Simulation summary

formula & space group & case & functional & remark & binding energy of the lowest-energy configuration found (positive = attractive) [eV] \\
\hline
copper & No. 225 & Si-P pair (Si on Cu's site and P on Cu's site), 108-atom host supercell & DFT-r2SCAN & this method missed its lab check on indium's pairs in Cu and Ag; may not be converged with the k-mesh & -0.014 \\